{"compound": "ZnO", "system": "Sn–Li complex (Sn_{Zn}–Li_{Zn}), charge +1, atom: Li with 4 O at 1.91 to 2.07 Å, part of the defect", "method": "PBEsol ΔSCF on r²SCAN geometries", "remark": "such values missed their lab check, which had only other elements", "Li 1s core-level shift with respect to Li_Zn in the -1 charge state [eV]": 0.98}
{"compound": "gaseous SiF3(OtBu)", "method": "PBE0-D3(BJ)", "central-atom-to-ligand Si-F distance [Å]": 1.577, "central-atom-to-ligand Si-O distance [Å]": 1.590, "intrinsic atomic orbital partial charge on the central silicon [e]": 2.05, "Bader charge of the central Si atom [e]": 3.33}
{"compound": "glassy InGaZnO4", "system": "In atom (bonded to 5 O; 3.49 Å from the defect) at an O vacancy (charge +2; the missing O was bonded to 2 Ga and 1 Zn; nearest metals Zn at 1.6 Å, Ga at 2.3 Å, Ga at 2.3 Å, Ga at 2.6 Å and Ga at 3.2 Å)", "method": "r²SCAN", "remark": "such values missed their lab check, which had only other elements; a learned potential made the glass", "QCC C_Q for In-115 [MHz]": 147, "quadrupolar asymmetry": 0.73}
{"compound": "amorphous SiO2 with 4.1 OH/nm²", "system": "reaction O-H* + O-Sn(NMe2)3* → (O)2Sn(NMe2)2* + HNMe2 (later ligand exchange; following O-H* + Sn(NMe2)4 → O-Sn(NMe2)3* + HNMe2; the grafted Sn is bonded to one O of the surface), 1.45 nm² simulation cell", "method": "HSE06-D3(BJ)//r²SCAN+rVV10", "remark": "r2SCAN+rVV10 missed its lab check on barriers; one patch of a glass that a learned potential made", "forward reaction barrier, Ea,fwd [eV]": 0.47, "Eb,rev referenced to the adsorbed products [eV]": 0.81, "overall kinetic barrier for reaction and desorption (largest cumulative climb between any state and a later one) [eV]": 0.82}
{"compound": "the gas-phase dissociation SnCl2(OMe2) → SnCl(OMe2) + Cl", "method": "PBE0-D3(BJ)//ωB97X-D3(BJ)", "remark": "not checked against measurements", "bond dissociation energy D_0 [eV]": 4.09}
{"compound": "reaction Ru(PhEt)* → Ru(cyclo[C(CHCH3)CHCHCHCHCH])* + H* on Ru(10-11)", "system": "PhEt: ethylbenzene", "method": "harmonic transition-state theory on rev-vdW-DF2", "remark": "this method missed its lab check on barriers", "log10 k_fwd (s⁻¹) at 200 °C": 8.3, "log10 k_fwd (s⁻¹) at 300 °C": 9.1, "log10 k_fwd (s⁻¹) at 400 °C": 9.7, "base-10 logarithm of the per-site reverse rate constant in s⁻¹ at 300 °C and unit coverages": 0.9}
{"compound": "amorphous In-Ga-Zn oxide (In:Ga:Zn = 1:3:2)", "system": "O atom (bonded to 3 Ga; 3.77 Å from the defect) at interstitial H (charge -1; as a hydroxyl; nearest metals Ga at 2.4 Å, Zn at 2.5 Å, In at 3.1 Å, Ga at 3.4 Å and Zn at 3.7 Å)", "method": "r²SCAN", "remark": "such values missed their lab check; a learned potential made the glass; it may ionize in a larger cell; metals trap two of the electrons, and in HSE06 such forms are almost never as stable as charge +1", "C_Q(¹⁷O) [MHz]": 5.85, "quadrupolar asymmetry": 0.20}
{"compound": "Cu(111) (clean surface)", "system": "surface Cu atom (bonded to 9 Cu, and to Mg of the adsorbate; level with the adsorbate-free surface's top heavy atom; one of 3 alike) beside reacted MgCp2 (split into C5H5Mg (on Cu) and C5H5 (on Cu)), θ = 1.14 nm⁻²", "method": "r²SCAN on r²SCAN+rVV10 geometries", "remark": "other products may be lower", "ground-state q_Bader(Cu) [e]": -0.27, "Cu Bader charge (core-hole state, incl. hole charge) [e]": 0.21, "CLS_max − CLS_min for Cu 2p3/2 over like atoms (initial state) [eV]": 0.06}
{"compound": "Si", "system": "substitutional Ir (Ir_{Si}), charge 0, spin 1/2, about C3v symmetry, nucleus: Si with 1 Ir at 2.31 Å and 3 Si at 2.35 to 2.39 Å, 2.31 Å from the atom with the most spin, mean of 3 alike", "method": "HSE06", "remark": "rough, as it's sensitive to the k-mesh; the isotropic part lacks core polarization", "²⁹Si isotropic hf coupling (Axx + Ayy + Azz)/3 [MHz]": 0.07, "axial spin-dipolar term b of the ²⁹Si A-tensor (A∥ = a_iso + 2b) [MHz]": -2.88}
{"compound": "amorphous In-Zn oxide (In:Zn = 1:1)", "system": "O atom (neighbours Zn at 2.10 Å (which has 4 O), In at 2.11 Å (5 O), In at 2.16 Å (6 O), In at 2.25 Å (5 O); 2.43 Å from the defect) at interstitial H (charge 0; as H on metal; nearest metals Zn at 1.8 Å, Zn at 1.8 Å, In at 2.9 Å, In at 3.0 Å and Zn at 3.2 Å)", "method": "HSE06 on r²SCAN geometries", "remark": "a learned potential made the glass; the structure isn't a minimum in HSE06; this form is never the stable one in HSE06", "s-projected atomic spin population (PAW sphere) [electrons]": 0.004, "p-projected spin density integrated over the atomic PAW sphere [electrons]": 0.080}
{"compound": "β-Ga2O3", "system": "H–vacancy complex (H_{i}–V_{O}), O site, CN = 3 (Ga), d_avg = 1.91 Å, M = 1 μB (q = +2), 0 μB (q = +1), metastable at q = +1", "method": "DD-r²SCAN + one-dimensional multiphonon theory with HSE06 coupling", "remark": "one charge is never the lowest (negative U); the pair isn't bound at some charges; from an extrapolated curve; near or past the s-wave limit, so it only shows fast capture; such values missed their lab check badly, and real capture can be far faster", "direct nonradiative multiphonon electron capture cross section at T = 300 K, initial charge state +2 [cm²]": 4.2e-16}
{"compound": "Mo(110) (clean surface)", "system": "C atom (bonded to 3 H and C) of intact adsorbed MeCHO, θ = 0.89 nm⁻²", "method": "r²SCAN ΔSCF on r²SCAN+rVV10 geometries", "C 1s core-level binding energy relative to EF (calibrated against one experimental peak) [eV]": 284.69}
{"compound": "gas-phase electron-impact dissociative ionization e + ReO2Br → ReOBr⁺ + O + 2e", "method": "ωB97M-V//ωB97X-D3(BJ)", "remark": "not checked against measurements", "thermochemical threshold Eth(0 K) [eV]": 15.55}
{"compound": "gas-phase reaction P(NHtBu)3 → P(NH2)(NHtBu)2 + Me2C=CH2", "method": "r²SCAN-D4//PBE0-D3(BJ)", "remark": "not checked against measurements", "single-step barrier height in enthalpy at 298 K [kJ/mol]": 272.6}
{"compound": "dissociative electron attachment to gas-phase TiCl3(OAc) yielding TiCl2(OAc)⁻ + Cl", "method": "ωB97M-V//ωB97X-D3(BJ)", "remark": "not checked against measurements; far from the other functionals", "thermochemical threshold Eth(0 K) [eV]": 1.54}
{"compound": "N_O defect in a-In-Ga-Zn-O with a cation ratio of In:Ga:Zn = 1:2:1", "system": "on the O site with neighbors Ga (1.84 Å), Ga (1.93 Å), In (2.10 Å) and Zn (2.30 Å) in the pristine host", "method": "HISS", "remark": "a learned potential made the glass; not checked against measurements, and a related check on crystals missed; a single hole may be bound too weakly; one site in one model", "correlation energy U including structural relaxation [eV]": -1.14}
{"compound": "a single Cu adatom at a close-packed step of Ta(110)", "method": "transition-state theory on PBEsol", "remark": "the same calculation in r2SCAN+rVV10 missed its lab check on barriers", "terrace hopping rate per path at 25 °C [s⁻¹]": 1.5e+06, "terrace hopping rate per path at 100 °C [s⁻¹]": 2.4e+07, "terrace hopping rate per path at 250 °C [s⁻¹]": 5.5e+08, "terrace hopping rate per path at 400 °C [s⁻¹]": 3.1e+09}
{"compound": "gaseous InCl2(SMe)", "system": "name: dichloro(methanethiolato)indium", "method": "ωB97M-V//ωB97X-D3(BJ)", "remark": "not checked against measurements", "IE_v [eV]": 9.68, "IP_ad [eV]": 9.19, "vertical EA [eV]": 0.61, "electron affinity (adiabatic) [eV]": 1.98, "vertical detachment energy of the anion [eV]": 3.16}
{"compound": "amorphous In-Ga-Zn oxide (In:Ga:Zn = 10:1:1)", "system": "Ga atom (bonded to 4 O and 1 H; to 5 O without the defect; 1.75 Å from the defect) at an O vacancy holding two H (charge 0; as two H on metals; the missing O was bonded to 2 In, 1 Ga and 1 Zn; nearest metals Ga at 2.2 Å, Zn at 2.2 Å, In at 2.2 Å, In at 2.3 Å and In at 3.6 Å)", "method": "HSE06 on r²SCAN geometries", "remark": "such values missed their lab check; a learned potential made the glass", "⁷¹Ga quadrupole coupling C_Q (eQV_zz/h) [MHz]": 14.3}
{"compound": "thermal ALD of RuSi on Ru/Si-terminated CsCl-type RuSi(110) from Ru(chd)(CO)3, then SiH4", "system": "doses: 10 Pa for 2 s then 100 Pa for 10 s, with 5 s purges, chd: 1,3-cyclohexadiene", "method": "a mean-field microkinetic model on rev-vdW-DF2 (worse than guessing on published processes)", "remark": "this model missed its lab check; growth from the precursor alone may be false; the model has no sink for the precursor's carbon, so any that stays limits growth; no growth of RuSi, with solid SiC favoured; that may be false, as this functional puts deposition too far uphill", "net Ru growth per cycle at 100 °C [atoms/nm²]": 0.00, "net Si growth per cycle at 100 °C [atoms/nm²]": 0.00, "net Ru growth per cycle at 200 °C [atoms/nm²]": 0.00, "net Si growth per cycle at 200 °C [atoms/nm²]": 0.00, "net Ru growth per cycle at 300 °C [atoms/nm²]": 0.00, "net Si growth per cycle at 300 °C [atoms/nm²]": 0.00}
{"compound": "cyclo[CH2CH2CH2CH2CH2CH2] surface species on rhodium (211)", "method": "detailed balance with unit sticking on r²SCAN+rVV10//rev-vdW-DF2", "remark": "the same calculation in rev-vdW-DF2 missed its lab check on binding energies; the slab's lower magnetic state isn't used", "log10(k_des/s⁻¹) at 200 °C": 4.8, "log10(k_des/s⁻¹) at 300 °C": 6.7, "log10(k_des/s⁻¹) at 400 °C": 7.9}
{"compound": "α-quartz GeO2", "system": "F interstitial (F_{i})", "method": "r²SCAN", "remark": "the spin is unsure; a lower state may be missing; the guest may have taken a host atom's site", "unpaired-spin count for q = +2": 1, "μ_F in the PAW sphere at defect charge state q = +2 [μB]": 0.01}
{"compound": "bare W(110)", "system": "reaction [C3H9O3Si]* + HfCp(NMe2)3 → NMe2* + [C3H9O3Si]Hf(C5H5)(NMe2)2* (HfCp(NMe2)3 = (cyclopentadienyl)tris(dimethylamido)hafnium) at a full inhibitor layer of trimethoxy(phenyl)silane (bound by SiPh(OMe)3 → SiC9H13O3* + ½ H2; 1.3 per nm²), 1.48 nm² cell", "method": "rev-vdW-DF2//r²SCAN+rVV10", "remark": "not checked against measurements; a product has no bond to the surface, and might desorb; other bonds change too", "reaction energy from the separated reactants to the adsorbed products [eV]": -1.17}
{"compound": "Mo2N", "space_group": "I41/amd", "system": "free-standing 0.75 nm thick (101) film, 12 atomic layers, both faces Mo-terminated and cut 0.94 Å above the next Mo/N layer, 300 K, current along [1-1-1]", "method": "RPBE on rescaled r²SCAN geometries", "remark": "not checked against measurements", "ballistic conductance per unit width at E − EF = -0.2 eV [G₀/nm]": 6.41, "ballistic conductance per unit width at E − EF = -0.1 eV [G₀/nm]": 5.50, "ballistic conductance per unit width at E − EF = +0.1 eV [G₀/nm]": 5.16, "ballistic conductance per unit width at E − EF = +0.2 eV [G₀/nm]": 4.30}